Q: What does r2SCAN give for Sr3LiSbO6 (R-3c, #167)?
A: The ε(0) is 14.1.

Task: estimate the PBEsol+U result for SnNiF6 (R-3, #148).
Answer: ε(0) 5.2